First-principles data

According to r²SCAN+U+rVV10, monoclinic Ag<sub>4</sub>Ni<sub>3</sub>O<sub>8</sub> (C2/m, #12) has a bulk modulus of 138 GPa. At the r²SCAN+rVV10 level, triclinic MgInGaTe<sub>2</sub>Se<sub>2</sub> (P1, #1) shows a bulk modulus of 33 GPa. At the DFT-r2SCAN level, cubic Ni<sub>3</sub>Ga<sub>3</sub>Si<sub>4</sub> (Im-3m, #229) shows a bulk modulus of 143 GPa. According to DFT-r2SCAN, cubic Li<sub>3</sub>Hg (Pm-3m, #221) has a bulk modulus of 26 GPa. At the DFT-r2SCAN level, Fe4GaGeTe3 (P-3m1) shows a bulk modulus of 27 GPa. At the DFT-r2SCAN level, h-magnesium monoxide (P6<sub>3</sub>/mmc, #194) shows a bulk modulus of 138 GPa. When MgO (phase not stated) is measured, the bulk modulus is 156 GPa (isothermal, Murnaghan fit to 94.1 GPa, diamond anvil compression). According to r²SCAN+U, WBO3 (P6322) has a bulk modulus of 199 GPa. At the DFT-r2SCAN level, rhombohedral Li<sub>2</sub>Pd<sub>2</sub>Be<sub>7</sub>B (R3m, #160) shows a bulk modulus of 133 GPa. According to DFT-r2SCAN, trigonal Ta<sub>7</sub>Ru<sub>5</sub> (P-3m1, #164) has a bulk modulus of 256 GPa. At the DFT-r2SCAN level, tetragonal Zr<sub>2</sub>CO (I4<sub>1</sub>/amd, #141) shows a bulk modulus of 214 GPa. According to DFT-r2SCAN, monoclinic Li<sub>5</sub>Si<sub>2</sub>B<sub>12</sub> (C2, #5) has a bulk modulus of 105 GPa. At the DFT-r2SCAN level, hexagonal Li<sub>2</sub>Pt<sub>3</sub> (P6<sub>3</sub>/mmc, #194) shows a bulk modulus of 146 GPa. At the DFT-PBEsol level, tetragonal KBa<sub>4</sub>Be<sub>4</sub>V<sub>2</sub>O<sub>6</sub>(BO<sub>3</sub>)<sub>4</sub>ICl<sub>2</sub> (P4<sub>2</sub>nm, #102) shows a bulk modulus of 48 GPa. According to r²SCAN+U, trigonal NaCr(SeO<sub>3</sub>)<sub>2</sub> (P3, #143) has a bulk modulus of 42 GPa. According to DFT-r2SCAN, orthorhombic VSO<sub>4</sub> (Cmcm, #63) has a bulk modulus of 84 GPa. According to DFT-r2SCAN, monoclinic Y<sub>4</sub>Sc<sub>7</sub>ZrO<sub>16</sub> (Pm, #6) has a bulk modulus of 182 GPa. According to r²SCAN+rVV10, tetragonal MgSnP<sub>2</sub> (I-42d, #122) has a bulk modulus of 64 GPa. At the DFT-r2SCAN level, orthorhombic RbAsOF<sub>2</sub> (P2<sub>1</sub>2<sub>1</sub>2<sub>1</sub>, #19) shows a bulk modulus of 23 GPa. At the DFT-r2SCAN level, zuktamrurite (iron diphosphide) shows a bulk modulus of 188 GPa. According to r²SCAN+rVV10, rhombohedral Ga<sub>3</sub>GeTe<sub>2</sub> (R3m, #160) has a bulk modulus of 34 GPa. At the DFT-PBEsol level, cubic MgNi<sub>2</sub>Sb (Fm-3m, #225) shows a bulk modulus of 127 GPa. At the DFT-r2SCAN level, TlSn4 (R-3m) shows a bulk modulus of 30 GPa. At the DFT-r2SCAN level, tetragonal Pd<sub>8</sub>Te (I4/mmm, #139) shows a bulk modulus of 170 GPa. According to DFT-r2SCAN, TcOs2Al3Ge2 (P4/mmm) has a bulk modulus of 213 GPa. According to DFT-r2SCAN, CsNaBi (I4/mmm) has a bulk modulus of 13 GPa. According to r²SCAN+U+rVV10, tetragonal CuNi<sub>3</sub>O<sub>4</sub> (P4<sub>1</sub>22, #91) has a bulk modulus of 206 GPa. At the r²SCAN+rVV10 level, cubic Ba<sub>2</sub>PbInO<sub>6</sub> (Fm-3m, #225) shows a bulk modulus of 117 GPa. At the r²SCAN+rVV10 level, zirconium nickel stannide half-Heusler shows a bulk modulus of 136 GPa. At the DFT-r2SCAN level, tetragonal Li<sub>4</sub>RuSi (P4/nmm, #129) shows a bulk modulus of 40 GPa. At the DFT-r2SCAN level, triclinic Ca<sub>4</sub>HfN<sub>4</sub> (P-1, #2) shows a bulk modulus of 95 GPa. According to r²SCAN+U, α-manganese sulphate has a bulk modulus of 68 GPa. According to DFT-r2SCAN, V3B8 (C2/m) has a bulk modulus of 279 GPa.